Simulation summary

* isolated titanium adatom on the (111) surface of rhodium subjected to 1.5% tensile biaxial strain: transition-state theory on r2SCAN+rVV10 with PBEsol's prefactor (remark: not checked against measurements; the slab's magnetism may be an artefact) hop frequency per pathway in the easiest direction at 25 °C 1.2e+07 s⁻¹, hop frequency per pathway in the easiest direction at 100 °C 1.5e+08 s⁻¹, hop frequency per pathway in the easiest direction at 250 °C 2.5e+09 s⁻¹, hop frequency per pathway in the easiest direction at 400 °C 1.2e+10 s⁻¹
* bare monoclinic HfO2(-111), surface O atom (bonded to 2 Hf, and to Si of the adsorbate; level with the adsorbate-free surface's top heavy atom) beside intact adsorbed Si2H6, coverage 0.76 per nm²: r2SCAN on r2SCAN+rVV10 geometries (remark: at best metastable, as a reacted form is lower) ground-state q_Bader(O) -1.45 e, QTAIM charge of O in the presence of the core hole, including the hole's charge -0.87 e
* free-standing SnO₂ in the rutile structure (P42/mnm, (110) slab, thickness = 6 cation layers), 2×1 lateral cell (43 Å²), no adsorbates, 1 substitutional Ti at Sn sites, dopants in cation layer 1 from the surface: r2SCAN+rVV10 (remark: not checked against measurements) solution energy (taking up rutile TiO2 and giving off rutile SnO2) -0.253 eV per Ti, vacuum-level step change ΔΔE_vac (doped minus undoped, dopant side minus opposite side) -0.60 eV
* elementary step O₃* → O₂* + O* on the Ir(111) surface precovered by 2.5 Me-amd nm⁻², 1.61 nm² cell, Me-amd: N,N'-dimethylacetamidinate: harmonic transition-state theory on RPBE//rev-vdW-DF2 (remark: an adsorbed state may be short-lived; no saddle was found on the path; may be too fast, as any rise to the separated fragments isn't counted) lg(k_rev/s⁻¹) at 300 °C, site-normalised, unit coverages -4.8
* AlCl₃* dissociation to AlCl₂* and Cl* on the Al/Co-terminated CoAl(110) surface at a preadsorbed CO coverage of 6.6 nm⁻², 0.91 nm² surface supercell: harmonic transition-state theory on r2SCAN+rVV10//rev-vdW-DF2 (remark: the same calculation in rev-vdW-DF2 missed its lab check on clean surfaces' barriers; the saddle has no imaginary mode on a rigid slab; the layer rearranges into a higher form than its reference, and a lower one may exist; the slab's lower magnetic state isn't used; may be too fast, as any rise to the separated fragments isn't counted) common logarithm of the reaction probability per surface collision from the gas phase at 300 °C, layer blocking not included -1.2
* nitrogen dangling bond with three Ga neighbours plus an added F atom, near the interface of an Al₂O₃ on GaN(0001) stack, depth 1.3 Å in the GaN, N-polar (0001̄) face against Al₂O₃, interface 2: r2SCAN (remark: one site in one model; a lower structure may be missing; the passivant doesn't stay bonded at the defect; the defect moves or rebonds away from this site; the same calculation in HSE06 missed its lab check) thermodynamic charge-state transition energy (0/-1) from the valence band top of GaN 0.53 eV
* gallium nitride (GaN), complex formed by manganese incorporated on the gallium sublattice and scandium incorporated on the gallium sublattice, charge 0, spin 2, about Cs symmetry, nucleus: Sc with 4 N at 2.05 to 2.09 Å, part of the defect, 3.17 Å from the atom with the most spin: DD-PBE0 on HSE06 geometries site spin magnetisation (Voronoi-cell integration) 0.008 electrons
* a-InZnO (In:Zn = 5:1), In atom (bonded to 6 O; 3.71 Å from the defect) at an O vacancy with one H 2.8 Å away (charge -1; as H on metal; the missing O was bonded to 2 In and 1 Zn; the metals nearest to the vacant site are In at 1.8 Å, Zn at 1.9 Å, In at 2.5 Å, Zn at 2.7 Å and In at 3.6 Å): r2SCAN (remark: not checked against measurements; a learned potential made the glass; it may ionize in a larger cell; metals trap two of the electrons, and in HSE06 such forms are almost never as stable as charge +1; without the cell's charged background, about 0.2 eV higher per unit of positive charge; with the core hole its sign may differ) In 1s binding energy shift without final-state effects, relative to the In average in the defect-free film -0.27 eV, In 1s binding energy shift without final-state effects, relative to the same atom in the absence of the defect -0.09 eV
* bilayer of GaSe-type GaInS2 (S-Ga-In-S from the bottom) on GaSe sliding from AbbA BaaB to AbbA CbbC stacking, stacking notation starts at the bottom, capitals mark anions, common in-plane lattice imposed on the layers: rev-vdW-DF2 (remark: not checked against measurements; sensitive to the choice of valence shells) interlayer binding energy (in AbbA CbbC stacking) 15.70 meV/Å², Eb,slide out of AbbA CbbC stacking 17.44 meV per unit cell, sliding barrier per area (out of AbbA CbbC stacking) 1.425 meV/Å², interlayer sliding barrier for sliding away from AbbA BaaB stacking 13.14 meV per unit cell, peak interlayer shear stress (out of AbbA CbbC stacking) 330 MPa
* reaction Ru(CH3)Cp(CO)2* → Ru(cyclo[CCHCHCHCH])(CH3)(CO)2* + H* on Ru(0001) precovered with 6.3 CH3 per nm², 1.59 nm² surface supercell: r2SCAN+rVV10//rev-vdW-DF2 (remark: the same calculation in rev-vdW-DF2 missed its lab check on clean surfaces' barriers; the layer rearranges into a higher form than its reference, and a lower one may exist; the search may have missed a lower arrangement of the layer) activation energy (Ea) relative to the adsorbed reactant state 0.52 eV, ETS(covered) − ETS(clean), both relative to the gas phase 2.05 eV
* Co(CO)₃(NO)* → Co(CO)₃* + NO* on I-precovered, Si-terminated CoSi₂(111) (5.4 I/nm²), 1.12 nm² surface supercell: harmonic transition-state theory on RPBE//rev-vdW-DF2 (remark: only an estimate, as no saddle converged; may be too fast, as any rise to the separated fragments isn't counted; the reactant is unbound in this method, so this means little) lg(k_fwd/s⁻¹) at 200 °C -13.4, lg(k_fwd/s⁻¹) at 300 °C -9.1, lg(k_fwd/s⁻¹) at 400 °C -6.0
* substitutional Si at a lattice site 1.7 Å below the ferromagnetic Ni(100) surface: rev-vdW-DF2 (remark: this method missed its lab check on pure metals) energy to replace one nickel atom with silicon, using solid silicon and ferromagnetic solid nickel as reservoirs -1.57 eV, segregation energy relative to the equivalent site 5.2 Å below the surface (negative if this site is favored) 0.03 eV
* hydroxylated α-Al2O3(0001), with 15.3 bridging OH per nm², band of the bend of CH bonded to two C and Hf (mixed with the C-C stretch of CH bonded to two C; C-C stretch of CH3 bonded to C; the 3rd highest in wavenumber of 8 such; one mode per cell) at the reacting site after the step O-H* + Hf(MeCp)2Me(OMe) → O-Hf(MeCp)2(OMe)* + CH4, 1.4 nm² cell: rev-vdW-DF2 (remark: not checked against measurements; the product may have lower forms) integrated IR absorption intensity per cell, polarised along the surface normal 0.9 km/mol
* ordered Hf₀.₅Zr₀.₅O₂ [Pc, No. 7], complex formed by scandium incorporated on the hafnium sublattice and tantalum incorporated on the hafnium sublattice, polar orthorhombic phase, Hf and Zr in alternate (001) planes, charge -1, spin 1/2, about C1 symmetry, nucleus: Ta with 7 O at 2.04 to 2.28 Å, part of the defect and with the most spin: DD-PBE0 on HSE06 geometries (remark: transition-metal guests' couplings missed their lab check; much of the isotropic part may be the PAW potential's error; the PAW potential made test molecules' isotropic parts too large; the orbital term is left out, and may be large; the isotropic part lacks core polarization) isotropic hyperfine coupling constant of ¹⁸¹Ta -529 MHz
* a-In–Ga–Zn–O with cation ratio In:Ga:Zn = 1:3:2, O atom (neighbours Ga at 1.85 Å (which has 4 O), Zn at 1.93 Å (4 O), In at 2.12 Å (4 O); 2.63 Å from the defect) at an O vacancy (charge +2; the missing O was bonded to 2 Ga; nearest metals Ga at 1.6 Å, Ga at 2.7 Å, Zn at 2.8 Å, Ga at 3.1 Å and In at 3.5 Å): LAK on r2SCAN geometries (remark: such values missed their lab check; a learned potential made the glass; includes a lasting rearrangement of the glass) ¹⁷O QCC (C_Q) 5.69 MHz, EFG asymmetry parameter η 0.14
* diamond(111), with one H on each top C atom, after adsorbing 1.1 HCl per nm², 0.88 nm² cell: RPBE//r2SCAN+rVV10 (remark: a rebuilt layer, which a real surface needn't reach; r2SCAN+rVV10 missed its lab check on level shifts) change in the vacuum level from the unmodified surface, with potentials aligned deep in the slab 0.36 eV
* Cl atom transfer from adsorbed Al(CH₂CHCH₂)Cl₂ to the Al-terminated Ni₂Al₃(101̄1) surface, leaving Al(CH₂CHCH₂)Cl*: rev-vdW-DF2 breaking Al-Cl bond distance at the TS 2.92 Å, modulus of the imaginary harmonic frequency of the transition structure on a rigid slab 71 cm^-1, net adsorbate charge at the transition state from Bader analysis -2.62 e, ZPE correction to the forward barrier -0.01 eV
* GaAlAs₂ (P-4m2) containing 1.4×10²¹ Zn atoms/cm³ in place of 12.5% of the Al atoms, chemically ordered alloy, periodic neutral impurities, r2SCAN lattice of the undoped host, spin-orbit coupling neglected: LAK on r2SCAN geometries (remark: not checked against measurements) zone-folding-corrected Fermi velocity ratio vF(doped)/vF(undoped band) 1.01, unfolded spectral weight at the Fermi level 79 %, Zn contribution to the band at the Fermi level 5.7 %, host band weight on the substitution site before doping (at the Fermi surface) 1.1 %
* initially bare Pd(111), after adsorbing 11.4 F per nm², reaction HF(g) → F(surface) + 1/2 H2(g), 0.79 nm² cell: RPBE//r2SCAN+rVV10 (remark: r2SCAN+rVV10 missed its lab check; a rebuilt layer, which a real surface needn't reach; its electronic state is in doubt; r2SCAN+rVV10's magnetism here may be an artefact) average reaction energy from zero to this coverage 1.03 eV
* zinc-blende GaAs [F-43m], interstitial Mo, neutral: PBEsol (partly with r2SCAN force constants) + T-matrix (remark: not checked against measurements; from a small supercell, whose images affect the defect strongly; the force constants are rough) lowest resonant phonon-scattering frequency, sharp or broad, from the scattering phase shifts 1.6 THz
* MeOH adsorbed on 4H-SiC(000-1), with one H on each top C atom, adsorbed without dissociation, 1.02/nm²: rev-vdW-DF2//r2SCAN+rVV10 (remark: not checked against measurements) adsorption energy (negative if bound) -0.21 eV
* osmium silicide (OsSi) [Pm3̄m, No. 221], freestanding 2.29-nm-thick (110)-oriented thin film, 11-layer slab: r2SCAN (remark: not checked against measurements) formation energy per atom relative to the parent bulk crystal at 0 K 0.129 eV atom⁻¹, effective surface energy γ_eff at 0 K (excess energy per nominal area) 1.86 J/m²
* a regular Si-Si bond with added O near the interface of SiO2 on relaxed Si0.25Ge0.75(001), 0.7 Å into the Si0.25Ge0.75 from interface 2: HSE06 (remark: one site in one model; not checked against measurements) O binding energy at fixed charge state q = 0 (free-atom reference, positive = bound) 6.80 eV, energy gain upon attaching an isolated oxygen atom with the electron chemical potential at the VBM of Si₀.₂₅Ge₀.₇₅ 6.80 eV, binding energy relative to an isolated O atom with the Fermi level at midgap of Si₀.₂₅Ge₀.₇₅ (positive = bound) 6.80 eV, energy cost of removing the bound O as a free atom with EF at the conduction band edge of Si₀.₂₅Ge₀.₇₅ 6.80 eV
* uncharged 180° DW in SnS-type PbSnS₂ monolayer (top sublayer Sn/S, bottom sublayer Pb/S), domain period of 10 cells (two walls), walls started on rows of upper-side metal atoms: r2SCAN+rVV10 (remark: not checked against measurements; the wall may be at a saddle, and functionals differ widely) domain wall formation energy (< 0 when stripe domains are lower in energy) 20.53 meV/Å, domain-wall width estimated from the steepest between-row gradient 8.1 Å, ratio of the peak polar displacement between domain walls to that of the monodomain layer 0.99